Simulation summary

Formula & Symmetry & Theory & Mean atomic volume [Å^3/atom] \\
\hline
Nd1 Rb2 Sc1 Se4 & R3̄m, no. 166 & r2SCAN+rVV10 & 30.0 \\